Computed values

Crystal  Space group  System  Theory  Remark  Result
4H-stannic sulfide  -  -  PBE+D3(BJ)  -  mean atomic volume 22.6 Å^3/atom
Hf1 N3 Nb1 Zr1  P3m1  (11-20) slab, 7.9 Å thick  DFT-r2SCAN  -  average nearest-neighbor distance 2.120 Å; film thickness (nucleus to nucleus) 6.523 Å; minimum interatomic distance 1.997 Å
NaAuPb  Fmmm  -  DFT-PBE  -  electronic density of states near the Fermi level (within about 0.4 eV) 0.345 states/eV per atom
ordered Sn0.0625Ge0.0625Si0.875  P-42m  Sn_i (q = 0), supercell size: 32 atoms, reference: pure elements  SevenNet-0 (machine-learned potential)  -  defect formation enthalpy ΔHf 2.81 eV
Mg4SnPbO8  F-43m  -  DFT-PBE  doubtful  one-third of the trace of the high-frequency dielectric tensor 4.913; isotropically averaged refractive index n(λ → ∞) 2.216
C2 P1 V1  -  2D form  optB88-vdW  doubtful  electron affinity (EA) 6.12 eV
Bi1 Rh2 Sb1 Zr2  R3m  (11-20) slab, 9.0 Å thick  DFT-PBE  -  ionisation energy 3.98 eV
Al6 As2 P1 Sb3  Cm  -  DFT-r2SCAN  -  mean atomic volume 25.6 Å^3/atom